Computed values

BaThCl6 (P-6) / r2SCAN+rVV10 / net magnetization: 0.00 μB/atom
Fe3P (Fm-3m) / r2SCAN / calculated band gap: 0.00 eV